First-principles data

Ba₃AsN [C2/m], valence-band holes | HSE06 + SOC | Seebeck coefficient α for a doping density of 1e+18/cm³ at 900 K: 576 μV K⁻¹ | Seebeck coefficient α for a doping density of 1e+19/cm³ at 900 K: 382 μV K⁻¹ | Seebeck coefficient α for a doping density of 1e+20/cm³ at 900 K: 216 μV K⁻¹ | Seebeck coefficient α for a doping density of 1e+21/cm³ at 900 K: 125 μV K⁻¹